compound; system; functional; remark; imaginary frequency of the transition state (magnitude, rigid slab) [1/cm]; net charge on the adsorbate at the saddle point (Bader partitioning) [e]; ZPE correction to the forward barrier [eV]
the reaction Ru(Me-amd)2(CO)2* → Ru(Me-amd)2(CO)* + CO* on Ru(0001) precovered with 5.0 H per nm²; 1.59 nm² cell, Me-amd: N,N'-dimethylacetamidinate; rev-vdW-DF2; the search may have missed a lower arrangement of the layer; 164; -1.02; -0.04